Calculated properties

Crystal, Space group, Case, Theory, Result
Be₄Si₃P₂Se₃, P4̄m2, -, DFT-r2SCAN, enthalpy of formation -0.60 eV atom⁻¹
Sn₅As₂Te₂, P3̄m1, (011̄3) surface plane, r²SCAN+rVV10, work function 4.14 eV